{"compound": "an α-In2Se3-type monolayer of AlGaSeTe2 (Te-Al-Se-Ga-Te from the bottom)", "system": "the polar form is the one with its fourfold metal below, in a form with one fourfold metal, as in the polar form, but sheared, on its own relaxed lattice", "method": "r2SCAN", "remark": "not checked against measurements; the gap closes away from the polar form, so it's sensitive to the k-mesh; the polar form is unstable", "ΔE_tot w.r.t. the polar polymorph [meV per 5-atom cell]": -24.21}
{"compound": "otherwise bare GaAs(110)", "system": "reaction H* + H* → H2(g) (recombinative desorption) at two bonded surface atoms (Ga-H and P-H), 1.35 nm² cell", "method": "r²SCAN+rVV10", "transition-state interatomic distance of the H–H bond made in the reaction [Å]": 1.14, "R(Ga-H) in the transition-state geometry, bond broken [Å]": 1.68, "R(P-H) in the transition-state geometry, bond broken [Å]": 1.72, "lower bound on the magnitude of the imaginary frequency at the transition state [cm^-1]": 1145}